Simulation summary

According to SevenNet-0 (machine-learned potential), cubic Ti4Ni5Ag3Al4 (space group P-43m, no. 215) has a volume per atom of 14 Å3/atom.
According to HISS, Ga-site Ta in chalcopyrite AgGaS2 (space group I-42d, no. 122) (1-in-10 replacement) has a computed largest energy gap near the Fermi level of 2.188 eV and a computed occupied-unoccupied gap of 0.727 eV. In the lab, undoped AgGaS2 (I-42d) shows a band gap of 2.73 eV (direct).
At the DFT-r2SCAN level, hexagonal DyCuAl (space group P-62m, no. 189) shows a volume per atom of 19 Å3/atom.
According to DFT-PBEsol, orthorhombic Pd7PtSn (space group Fmm2, no. 42) has a mean density of states in a window of roughly ±0.4 eV centred on E_F of 1.007 states/eV per atom and a formation energy referenced to the I4/mmm phases of Pd8Sn and Pt8Sn of -1.533 meV atom⁻¹.